Simulation summary

1. indium gallium zinc oxide (P2/m), N(O)-Va(Zn) pair, Ga and Zn ordered in rows, charge -2, spin 1/2, on the O site with 2 Ga and 2 Zn at a mean 2.03 Å, about Cs symmetry, nucleus: In with 6 O at 2.14 to 2.23 Å, 3.1 Å from the atom with the most spin: DFT-HSE06 (remark: the isotropic part lacks core polarization) smallest-magnitude principal value of the ¹¹⁵In hyperfine tensor -41.1 MHz, A(¹¹⁵In) principal value (second largest in magnitude) -41.8 MHz, principal ¹¹⁵In hyperfine coupling constant of largest magnitude -42.0 MHz
2. bixbyite indium sesquioxide, C(O)-Va(O) pair, charge +1, spin 1/2, about C1 symmetry, nucleus: In with 5 O at 2.18 to 2.26 Å and 1 C at 2.21 Å, 2.21 Å from the atom with the most spin: DFT-HSE06 (remark: this charge is never the stable one; the isotropic part lacks core polarization) smallest-magnitude principal value of the ¹¹⁵In hyperfine tensor -60.2 MHz, A(¹¹⁵In) principal value (second largest in magnitude) -82.9 MHz, principal ¹¹⁵In hyperfine coupling constant of largest magnitude -84.4 MHz